formula  space group  system  theory  remark  result
ordered Hf0.5Ti0.5VSi2  Pmmm  -  PBEsol  -  D(E) averaged from about 0.2 eV below to about 0.2 eV above E_F 0.578 states/eV per atom
Cd  R-3m  -  PBEsol  -  D(E) averaged from about 0.2 eV below to about 0.2 eV above E_F 0.336 states/eV per atom; mean carrier speed at the Fermi energy 14.30 10⁵ m/s; elastic modulus C11 57.24 GPa; elastic modulus C12 53.98 GPa; elastic modulus C13 53.37 GPa; elastic modulus C33 106.5 GPa
ReVTa  Imma  [001] axis strained uniaxially by -1%  r2SCAN  -  D(E) averaged from about 0.2 eV below to about 0.2 eV above E_F 0.744 states/eV per atom
Al6WTi  C2/m  fixed TiWGa6 cell  r2SCAN  -  D(E) averaged from about 0.2 eV below to about 0.2 eV above E_F 0.202 states/eV per atom
ordered W0.5Mo0.5P1.5Sb0.5  Cm  -  TPSS  -  D(E) averaged from about 0.2 eV below to about 0.2 eV above E_F 0.178 states/eV per atom
Cu2GePBi  P4mm  -  rSCAN  -  D(E) averaged from about 0.2 eV below to about 0.2 eV above E_F 0.316 states/eV per atom
CuAu2Co  C2/m  -1% equibiaxial strain in (100)  PBEsol  -  D(E) averaged from about 0.2 eV below to about 0.2 eV above E_F 1.002 states/eV per atom; mean carrier speed at the Fermi energy 2.764 10⁵ m/s; spin polarisation near the Fermi level -70.09 %; largest atomic spin magnetic moment 1.692 μB; strain energy E_s 2.713 meV/atom; direction-averaged in-plane stress σ_ip (positive for tension) -2.982 GPa
rammelsbergite (NiAs2)  -  -0.8% equibiaxial strain in (001)  LDA+SOC  -  D(E) averaged from about 0.2 eV below to about 0.2 eV above E_F 0.386 states/eV per atom
bcc Ti  -  -  PBEsol  -  D(E) averaged from about 0.2 eV below to about 0.2 eV above E_F 2.289 states/eV per atom; mean carrier speed at the Fermi energy 2.977 10⁵ m/s
ordered Zr0.5Ti0.5Si2  F222  +2.4% equibiaxial strain in (001)  r2SCAN  -  D(E) averaged from about 0.2 eV below to about 0.2 eV above E_F 0.342 states/eV per atom
Ni2PtPd  P2/m  fixed CoPtNi2 cell  PBE  -  D(E) averaged from about 0.2 eV below to about 0.2 eV above E_F 1.457 states/eV per atom; mean carrier speed at the Fermi energy 2.740 10⁵ m/s; spin polarisation near the Fermi level -66.79 %; largest atomic spin magnetic moment 0.795 μB
fluorite HfH2  Fm-3m  -  PBEsol  -  D(E) averaged from about 0.2 eV below to about 0.2 eV above E_F 0.405 states/eV per atom; mean carrier speed at the Fermi energy 2.845 10⁵ m/s
MoHfS3Te  P3m1  -  LDA  -  D(E) averaged from about 0.2 eV below to about 0.2 eV above E_F 0.604 states/eV per atom
Co4FeDy  P-6m2  +1% equibiaxial strain in (0001)  PBEsol  -  D(E) averaged from about 0.2 eV below to about 0.2 eV above E_F 2.105 states/eV per atom; spin polarisation near the Fermi level -80.24 %; largest atomic spin magnetic moment 4.587 μB; strain energy E_s 2.113 meV/atom; direction-averaged in-plane stress σ_ip (positive for tension) 2.165 GPa
Ni2AgLiO4  P2/m  -  PBE  -  D(E) averaged from about 0.2 eV below to about 0.2 eV above E_F 0.373 states/eV per atom; spin polarisation near the Fermi level 23.25 %; largest atomic spin magnetic moment 1.229 μB
BiHgO2  P4mm  pressurized to 8 GPa  r2SCAN  -  D(E) averaged from about 0.2 eV below to about 0.2 eV above E_F 0.842 states/eV per atom; mean carrier speed at the Fermi energy 1.951 10⁵ m/s
ordered Sn0.5Ge1.5Pb  I-4m2  under biaxial strain of +1.5% in the (001) plane, other dimensions fixed  PBE  -  D(E) averaged from about 0.2 eV below to about 0.2 eV above E_F 0.171 states/eV per atom; strain energy E_s 3.370 meV/atom; direction-averaged in-plane stress σ_ip (positive for tension) 1.192 GPa
NbTa2Te6  Cm  under biaxial strain of +1.5% in the (100) plane, other dimensions fixed  rev-vdW-DF2  -  D(E) averaged from about 0.2 eV below to about 0.2 eV above E_F 0.396 states/eV per atom
ordered Ga2S1.5Se1.5  P2/m  -  r2SCAN+rVV10  doubtful  D(E) averaged from about 0.2 eV below to about 0.2 eV above E_F 0.111 states/eV per atom
NiCoMo2Si2  R-3m  -  PBEsol  -  D(E) averaged from about 0.2 eV below to about 0.2 eV above E_F 0.906 states/eV per atom; spin polarisation near the Fermi level 18.94 %; largest atomic spin magnetic moment 1.002 μB
FeRuBi2O6  R3  -  PBEsol  -  D(E) averaged from about 0.2 eV below to about 0.2 eV above E_F 0.653 states/eV per atom; spin polarisation near the Fermi level 24.93 %; largest atomic spin magnetic moment 3.576 μB
Ti3HfC3N  R3m  -  LDA  -  D(E) averaged from about 0.2 eV below to about 0.2 eV above E_F 0.181 states/eV per atom
Ca2OsLiO6  Fm-3m  pressurized to 3 GPa  PBE  -  D(E) averaged from about 0.2 eV below to about 0.2 eV above E_F 0.416 states/eV per atom
ordered Hf0.2Ti0.8N  R-3m  [11-20] axis strained uniaxially by -1.5%  r2SCAN+D3(BJ)  -  D(E) averaged from about 0.2 eV below to about 0.2 eV above E_F 0.405 states/eV per atom